DFT results

formula; symmetry; case; method; remark; result
Zr4TaC4; I4/m; (100) surface, 14.5 Å film; r2SCAN meta-GGA; -; surface energy 2.37 J/m^2
double perovskite Ba2LiOsO6; -; neutral barium vacancy (V_{Ba}), 40-atom supercell, referenced to the pure elements; AM05; doubtful: it includes the strain energy of another functional's geometry; formation energy E_f 6.35 eV
Pt3TeSSe4; P3m1; neutral S vacancy, 36-atom cell; r2SCAN+D3(BJ); -; "average nearest-neighbor outward relaxation at the defect site 0.160 Å; maximum atomic displacement in the host lattice 0.330 Å"
Fe13Co3; P4/mmm; neutral iron-on-cobalt antisite (Fe_{Co}) (site 3 of 3), in the iron-rich limit, using a cell of 32 atoms; MACE-MPA-0 (machine-learned potential); -; formation energy E_f 0.04 eV
Mg3ZnAl3; P6_3/m; -; HSE06 hybrid DFT; -; calculated band gap 0.00 eV
MgAu14Al; P4/mmm; neutral gold vacancy (V_{Au}) (site 3 of 5), 32-atom supercell, referenced to the pure elements; HSE06 hybrid DFT; doubtful: it includes the strain energy of another functional's geometry; formation energy E_f 0.57 eV
H3Sn2PCO3Cl2; P-1; As substituting for P, 1 in 4; rVV10; -; "a-axis length 4.762 Å; lattice parameter b 6.057 Å; unit cell dimension c 13.76 Å; average nearest-neighbor distance at the 3-coordinate dopant site 1.732 Å; change in average atomic volume 1.107 %"
In4Ga2AlP7; R3m; neutral phosphorus vacancy (V_{P}) (site 3 of 7), periodic cell with 42 atoms; r2SCAN meta-GGA; doubtful: the moment doesn't fit the electron count, so bands are partly filled on this k-mesh; "net magnetic moment of the simulation cell (spin only) 0.546 μB; maximum local spin moment 0.049 μB"
SnSi5; Cmc2_1; neutral silicon-on-tin antisite (Si_{Sn}), periodic cell with 36 atoms; HSE06 hybrid DFT; -; density of states N(E) averaged over approximately E_F ± 0.4 eV 0.017 states/eV per atom
HfCo6Ge4Si2; P312; substitutional lead impurity at the germanium site (Pb_{Ge}) (site 1 of 3), on 1 of 12 sublattice sites; DFT-LDA; doubtful: the cells may differ in a second way, such as a distortion that only some of them made, so their differences needn't come from the stated change; density of states N(E) averaged over approximately E_F ± 0.4 eV 0.685 states/eV per atom
YRu4Sn6(001) surface; I-42m; slab thickness = 14.7 Å; HSE06 hybrid DFT; -; density of states N(E) averaged over approximately E_F ± 0.2 eV 0.305 states/eV per atom
Sr2Pt3NiAl4; C222; -; HSEsol; -; density of states N(E) averaged over approximately E_F ± 0.4 eV 0.396 states/eV per atom
Rb2Na2Cu2SbP; Pm; -; DFT (PBEsol); -; compression modulus 26 GPa
Ta6Cu3Pd; Amm2; -; PET-MAD-S 1.6 (machine-learned potential); -; V/N 15.8 A^3/atom
Sr2MgAu3Al4; P-4m2; -; BEEF-vdW; -; density of states N(E) averaged over approximately E_F ± 0.4 eV 0.497 states/eV per atom
Ti4NbGa3(100) surface; I4/mmm; slab thickness = 6.5 Å; r2SCAN meta-GGA; -; density of states N(E) averaged over approximately E_F ± 0.2 eV 1.012 states/eV per atom
chalcopyrite silver gallium telluride; -; substitutional titanium impurity at the silver site (Ti_{Ag}), on 1 of 8 sublattice sites; DFT-LDA; doubtful: it includes the strain energy of another functional's geometry; energy of substitution 0.82 eV
TaCo2Al5; I4/mmm; -; HSE06 hybrid DFT; -; density of states N(E) averaged over approximately E_F ± 0.2 eV 0.097 states/eV per atom
Cu2GeS3; Fdd2; (010) surface, 16.7 Å film; mBEEF; -; E_vac − E_VBM 5.39 eV
Sr2ScTiO6; C2/m; neutral oxygen self-interstitial (O_{i}), 30-atom supercell, referenced to the pure elements; MACE-MPA-0 (machine-learned potential); -; formation energy E_f 0.42 eV
WMoSSe3; Pmm2; substitutional chlorine impurity at the sulfur site (Cl_{S}), on 1 of 8 sublattice sites; rVV10; -; energy of substitution 1.13 eV
MgYAu2Zn2; P-3m1; (11-20) surface, 6.7 Å film; r2SCAN+D3(BJ); -; density of states N(E) averaged over approximately E_F ± 0.2 eV 0.603 states/eV per atom
Sc2ZrN3; Immm; -; DFT (PBEsol); -; V/N 11.3 A^3/atom
Zr4S7Se; Cm; atomically thin sheet, 3L; r2SCAN meta-GGA; -; E_vac − E_VBM 6.58 eV